| formula | symmetry | case | method | mean atomic volume [Å3/atom] |
|---|---|---|---|---|
| Ag1 Li1 Mg2 | Fm-3m, No. 225 | pressure: 8 GPa | DFT-PBEsol | 15.9 |
| Cd1 Pd2 | Fd-3m, No. 227 | - | PET-MAD-S 1.6 (machine-learned potential) | 17.2 |